DFT results

Cd2SrF6 [C2/m]
functional: DFT-r2SCAN
remark: doubtful
hole eff. mass (directional harmonic avg.): 5.131 m_0

ZnCdMgSe3 [P63mc], at 6 GPa
functional: PBEsol+U
hole eff. mass (directional harmonic avg.): 0.373 m_0

BiCd2SbO6 [R-3]
functional: DFT-r2SCAN
hole eff. mass (directional harmonic avg.): 1.344 m_0
median optical transition energy E_med: 6.761 eV

Pd2GeS6 [C2/m]
functional: rev-vdW-DF2
hole eff. mass (directional harmonic avg.): 0.909 m_0

KAsHf2O6 [Amm2], at 3 GPa
functional: DFT-PBEsol
hole eff. mass (directional harmonic avg.): 1.804 m_0

Sn2SrBa2O7 [I4/mmm], at 5 GPa
functional: DFT-r2SCAN
remark: doubtful
hole eff. mass (directional harmonic avg.): 2.933 m_0

Ga6InAs7 [R3], on the lattice of InGa6P7
functional: DFT-PBEsol
hole eff. mass (directional harmonic avg.): 0.132 m_0

C10H18Br2N4S2Sn [P-1], +2.4% uniaxial strain along [010]
functional: vdW-DF2
remark: doubtful: the cells may differ in a second way, such as a distortion that only some of them made, so their differences needn't come from the stated change
hole eff. mass (directional harmonic avg.): 4.478 m_0

CdPbF4 [P4/mmm]
functional: DFT-PBEsol
hole eff. mass (directional harmonic avg.): 2.259 m_0
Hill-averaged shear modulus GH: 24.75 GPa
Young's modulus (Voigt–Reuss–Hill average): 68.11 GPa
νH: 0.376
aggregate compressional wave velocity VP: 4.121 km/s

CS2 [P42/mnm]
functional: rev-vdW-DF2
remark: doubtful
hole eff. mass (directional harmonic avg.): 1.186 m_0

MgSiAsP [P1], P1 order with 58% unlike pairs
functional: DFT (LDA)
hole eff. mass (directional harmonic avg.): 0.276 m_0

AlAgS2 [P42/m]
functional: r2SCAN+D3(BJ)
hole eff. mass (directional harmonic avg.): 0.801 m_0

C8H18N4O6 [P21/c]
functional: N12
hole eff. mass (directional harmonic avg.): 7.208 m_0

Sn2Pb5Se2Te5 [R3m]
functional: DFT-r2SCAN
hole eff. mass (directional harmonic avg.): 0.121 m_0

Sr3PbS4 [P4/mmm], on the lattice of Sr3CaS4
functional: DFT-r2SCAN
hole eff. mass (directional harmonic avg.): 0.243 m_0
Hill-averaged shear modulus GH: 35.00 GPa
Young's modulus (Voigt–Reuss–Hill average): 88.15 GPa
stiffness matrix element C11: 106.1 GPa
stiffness matrix element C12: 54.58 GPa

CdB2O4 [I4/m]
functional: DFT-PBEsol
hole eff. mass (directional harmonic avg.): 1.480 m_0

Si2H7NS [Cc], +1.5% biaxial strain in the (001) plane
functional: DFT (LDA)
remark: doubtful
hole eff. mass (directional harmonic avg.): 1.764 m_0

Y2Si2O7 [Fd-3m], -0.5% uniaxial strain along [110]
functional: DFT-r2SCAN
remark: doubtful
hole eff. mass (directional harmonic avg.): 1.492 m_0

Sr2MgSO6 [Fm-3m]
functional: DFT-PBEsol
remark: doubtful
hole eff. mass (directional harmonic avg.): 1.138 m_0

C11H24Cl6Tl2Te2 [P-1]
functional: rVV10
hole eff. mass (directional harmonic avg.): 2.919 m_0

TiZnF6 [R-3]
functional: DFT-PBEsol
remark: doubtful
hole eff. mass (directional harmonic avg.): 1.691 m_0

ordered KBr0.5I0.5 [P4/mmm]
functional: DFT-r2SCAN
hole eff. mass (directional harmonic avg.): 1.192 m_0
Hill-averaged shear modulus GH: 7.42 GPa
Young's modulus (Voigt–Reuss–Hill average): 18.90 GPa
stiffness matrix element C11: 23.44 GPa
stiffness matrix element C12: 14.22 GPa

AlSbSe [P21/m]
functional: TM
hole eff. mass (directional harmonic avg.): 0.870 m_0

K2NiF4-type SnSr2O4 [I4/mmm]
functional: DFT-r2SCAN
hole eff. mass (directional harmonic avg.): 1.385 m_0